{"compound": "a-InGaZnO4", "system": "Zn atom (neighbours O at 1.93, 1.97, 2.13 and 2.26 Å; nearest metal Ga at 2.73 Å; 1.88 Å from the defect) at an O vacancy (charge +1; the missing O was bonded to 1 In, 1 Ga and 1 Zn; nearest metals Zn at 1.9 Å, Ga at 2.0 Å, In at 2.6 Å, Ga at 2.6 Å and In at 2.9 Å)", "method": "HSE06 on r2SCAN geometries", "remark": "not checked against measurements; a learned potential made the glass; it may ionize in a larger cell; the isotropic part lacks core polarization; this form is never the stable one in HSE06", "isotropic ⁶⁷Zn hyperfine coupling [MHz]": 82.5, "principal ⁶⁷Zn hyperfine value (smallest in size) [MHz]": 75.3, "principal ⁶⁷Zn hyperfine value (middle in size) [MHz]": 75.8, "principal ⁶⁷Zn hyperfine value (largest in size) [MHz]": 96.4}
{"compound": "non-crystalline Ga-Zn oxide of metal composition Ga:Zn = 1:5", "system": "Zn atom (neighbours O at 1.94, 1.95, 1.98 and 2.02 Å; nearest metal Zn at 2.90 Å; 4.73 Å from the defect) at an O vacancy holding one H (charge 0; as H on metal; the missing O was bonded to 1 Ga and 3 Zn; nearest metals Ga at 1.6 Å, Zn at 2.0 Å, Zn at 2.1 Å, Zn at 2.8 Å and Ga at 3.2 Å)", "method": "HSE06 on r2SCAN geometries", "remark": "not checked against measurements; a learned potential made the glass; the isotropic part lacks core polarization; this form is never the stable one in HSE06", "isotropic ⁶⁷Zn hyperfine coupling [MHz]": 7.3, "principal ⁶⁷Zn hyperfine value (smallest in size) [MHz]": 6.8, "principal ⁶⁷Zn hyperfine value (middle in size) [MHz]": 7.0, "principal ⁶⁷Zn hyperfine value (largest in size) [MHz]": 8.1}
{"compound": "non-crystalline Ga-Zn oxide of metal composition Ga:Zn = 1:1", "system": "Zn atom (neighbours O at 1.92, 1.94, 2.08 and 2.30 Å; nearest metal Ga at 2.79 Å; 5.45 Å from the defect) at an O vacancy holding one H (charge 0; as H on metal; the missing O was bonded to 2 Ga and 1 Zn; nearest metals Zn at 1.8 Å, Ga at 1.9 Å, Zn at 2.5 Å, Ga at 2.8 Å and Ga at 3.3 Å)", "method": "LAK on r2SCAN geometries", "remark": "not checked against measurements; a learned potential made the glass; the isotropic part lacks core polarization; this form is never the stable one in HSE06", "isotropic ⁶⁷Zn hyperfine coupling [MHz]": 5.0, "principal ⁶⁷Zn hyperfine value (smallest in size) [MHz]": -3.5, "principal ⁶⁷Zn hyperfine value (middle in size) [MHz]": 5.9, "principal ⁶⁷Zn hyperfine value (largest in size) [MHz]": 12.5}
{"compound": "amorphous 1:3:6 indium-gallium-zinc oxide", "system": "Zn atom (neighbours O at 1.91, 1.93, 1.94 and 2.03 Å; H at 1.76 Å; nearest metal Zn at 2.98 Å; 1.76 Å from the defect) at interstitial H (charge 0; as H on metal; nearest metals Zn at 1.8 Å, Zn at 1.8 Å, Zn at 2.1 Å, Zn at 2.4 Å and Ga at 3.0 Å)", "method": "HSE06 on r2SCAN geometries", "remark": "a learned potential made the glass; the structure isn't a minimum in HSE06; the isotropic part lacks core polarization; this form is never the stable one in HSE06", "isotropic ⁶⁷Zn hyperfine coupling [MHz]": -49.1, "principal ⁶⁷Zn hyperfine value (smallest in size) [MHz]": -29.5, "principal ⁶⁷Zn hyperfine value (middle in size) [MHz]": -56.9, "principal ⁶⁷Zn hyperfine value (largest in size) [MHz]": -61.0}